First-principles data

Hg2Se2Br (space group P-1, no. 2) by r2SCAN+rVV10 -> formation enthalpy -0.31 eV/atom